compound & method & remark & thermal conductivity (Allen-Feldman, 100 K) [W/(m K)] & thermal conductivity (Allen-Feldman, 150 K) [W/(m K)] & thermal conductivity (Allen-Feldman, 200 K) [W/(m K)] & thermal conductivity (Allen-Feldman, 250 K) [W/(m K)] & thermal conductivity (Allen-Feldman, 400 K) [W/(m K)] & thermal conductivity (Allen-Feldman, 500 K) [W/(m K)] \\
\hline
a-(HfO$_{2}$)$_{0.56}$(ZrO$_{2}$)$_{0.44}$ & r2SCAN+rVV10 & a learned potential made the glass; this method failed its lab check; its conductivities tend to be low & 0.427 & 0.604 & 0.737 & 0.832 & 0.983 & 1.03 \\